With DFT (r2SCAN), we obtain for BiSn₅La₈ in I4̄, no. 82 a bulk modulus of 49 GPa.

With r2SCAN+rVV10, we obtain for C₃H₄AgN₃ in Pna2₁, no. 33 a bulk modulus of 32 GPa.

With DFT (r2SCAN), we obtain for Ru₄NdSb₁₂ in Im3̄, no. 204 a bulk modulus of 104 GPa.

With DFT (r2SCAN), we obtain for Ba3Mg2In9 in Immm a bulk modulus of 38 GPa.

Calculations on YbCoC2 in Amm2 with DFT (r2SCAN) yield a bulk modulus of 154 GPa.

With DFT (r2SCAN), we obtain for RhY₂SbO₇ in Imma, no. 74 a bulk modulus of 196 GPa.

Experiment gives SiP2 (phase not stated) a bulk modulus of 128.4 GPa (298 K). Calculations on o-silicon diphosphide in Pnma, no. 62 with r2SCAN+rVV10 yield a bulk modulus of 32 GPa.

With DFT (r2SCAN), we obtain for Zn₄Sr in Cmcm, no. 63 a bulk modulus of 56 GPa.